r2SCAN+rVV10 run on anti-Ruddlesden-Popper Ca₄Sb₂O (space group I4/mmm) (remark: without LO-TO splitting) finished: highest-frequency Γ mode without LO–TO splitting = 353 cm^-1